First-principles data

Rb₅H₄Cl (I4/mmm, tetragonal) by PBE+D3(BJ) (remark: doubtful: it includes the strain energy of another functional's geometry) => formation energy from the elements -0.5 eV per atom
Zr3Ti2N5 (C2/m) by SevenNet-0 (machine-learned potential) => formation energy from the elements -1.7 eV per atom